Simulation summary

Within TASK, ordered Si₀.₅Sn₀.₅ in P3m1 is found to have a median of the optical transition energies of 4.036 eV.

MgCdSe2 in Amm2 (+0.5% biaxial strain in the (100) plane) was studied in HSE06+BSE, where its median of the optical transition energies equals 5.148 eV.

Within HSE06+BSE, TlAlPo₂ in I4/mcm (+1.5% (001) biaxial strain) is found to have a median of the optical transition energies of 3.007 eV.

wolframite-type magnesium molybdate in P2/c was studied in rMGGAC, where its median of the optical transition energies equals 6.318 eV.

Within r2SCAN meta-GGA, Rb3CoH6 in Fm-3m (+2.4% biaxial strain in the (111) plane, other dimensions held) is found to have a median of the optical transition energies of 6.776 eV, a strain energy of 2.795 meV/atom and a mean biaxial stress (tension positive) of 1.306 GPa.

NaAg₃ZrSe₂S₂ in Cmm2 was studied in r2SCAN meta-GGA, where its median of the optical transition energies equals 5.279 eV.

Sr3MoO6 in C2/m was studied in PBEsol+U, where its median of the optical transition energies equals 7.175 eV.

Ba₂ScBiSn₂O₉ in Cmmm was studied in GGA-PBEsol, where its median of the optical transition energies equals 6.313 eV and its hole effective mass m_h* harmonically averaged over directions equals 1.369 m₀.

Ag₂HfBr₅I in I4mm was studied in rev-vdW-DF2, where its median of the optical transition energies equals 5.923 eV.

double perovskite Sr2AlTaO6 in Fm-3m (+2% uniaxial strain along [110], other dimensions held) was studied in TASK, where its median of the optical transition energies equals 11.03 eV.

Within GGA-PBEsol, Rb₂NaCoH₆ in P3̄m1 (under +2.4% shear between [0001] and [11̄00]) is found to have a median of the optical transition energies of 5.805 eV, a strain energy of 0.141 meV/atom and a shearing stress (τ) of 0.107 GPa.

K₂PdBr₃Cl in Amm2 was studied in GGA-PBEsol, where its median of the optical transition energies equals 7.513 eV.

Within GGA-PBEsol, alpha-strontium monoaluminate (-0.5% (010) biaxial strain) is found to have a median of the optical transition energies of 10.60 eV, a strain energy of 0.399 meV/atom and a mean biaxial stress (tension positive) of -0.750 GPa.

RbAlS₂ in P4₂/m was studied in HSE06+BSE, where its median of the optical transition energies equals 6.603 eV.

Within HSE06 hybrid DFT, ScAl3N4 in Amm2 (Amm2 order) is found to have a median of the optical transition energies of 9.061 eV.

In₂Ga₂Al₃As₇ in R3m was studied in GGA-PBEsol, where its median of the optical transition energies equals 3.757 eV.

Within TASK, chalcopyrite magnesium silicon arsenide (under +0.75% shear between [100] and [001]) is found to have a median of the optical transition energies of 5.468 eV.

ordered Sn₀.₅Ge₀.₅Se₂ in P4̄2c was studied in GGA-PBEsol, where its median of the optical transition energies equals 3.960 eV.

CaCdMo2O8 in I-4 was studied in SCAN, where its median of the optical transition energies equals 7.520 eV.

Within HLE16, 3R-silver aluminium oxide is found to have a median of the optical transition energies of 6.633 eV.

Within rev-vdW-DF2, SrPbZn2O2S2 in P3m1 is found to have a median of the optical transition energies of 5.454 eV.

Within r2SCAN meta-GGA, ordered Al₂Si₁.₅Ge₀.₅O₇ in R3̄m (same cell size and shape as Sc₄Si₃GeO₁₄) is found to have a median of the optical transition energies of 11.43 eV.

ordered In₀.₅Ga₀.₅BAs₂ in Cm (at 2.5 GPa) was studied in GGA-PBEsol, where its median of the optical transition energies equals 3.596 eV.

MgCd2Zn2O5 in I-4m2 (-1.6% biaxial strain in the (001) plane) was studied in r2SCAN meta-GGA, where its median of the optical transition energies equals 6.355 eV, its strain energy equals 1.853 meV/atom and its mean biaxial stress (tension positive) equals -1.351 GPa.